Computed values

With r²SCAN on HSE06 geometries, we obtain for S on O's site next to Y on Hf's site in monoclinic HfO2 (space group P21/c) (charge 0, spin 1/2, on the O site with 3 Hf at a mean 2.08 Å, about C1 symmetry, nucleus: Hf with 6 O at 2.07 to 2.19 Å and 1 S at 2.46 Å, 2.46 Å from the atom with the most spin) (remark: this charge is never the stable one; the isotropic part lacks core polarization) an isotropic ¹⁷⁷Hf hyperfine coupling a of -16.4 MHz and an axial ¹⁷⁷Hf hyperfine coupling b (A∥ = a + 2b) of -0.82 MHz.